tantalum nitride, thin (11-20)-oriented layer, around 7 angstroms thick, outermost tantalum swapped out for tungsten by PBEsol => vacuum work function 4.9 eV
ZnCdP2O7 (C2) by MACE-MPA-0+D3(BJ) (machine-learned potential) => E_f -2.1 eV atom⁻¹